Computed values

FeSi-type PtAl, substitutional Sn impurity at the Pt site (SnPt), substituted fraction x = 1/16 | hybrid DFT (HSE06) | substitutional energy 4.06 eV
sinoite (disilicon dinitride oxide), substitutional Au impurity at the Si site (AuSi), substituted fraction x = 1/16 | BLYP (remark: doubtful: it includes the strain energy of another functional's geometry) | substitutional energy 9.92 eV
Cu2CdSiSe4 in Pmn21, Au substituting for Cd, 1 in 4 | PET-MAD-S 1.6 (machine-learned potential) | substitutional energy 1.63 eV
Hf4TiC2N3 in Immm, no. 71, substitutional P impurity at the C site (PC), substituted fraction x = 1/6 | DFT-PBEsol | substitutional energy 1.63 eV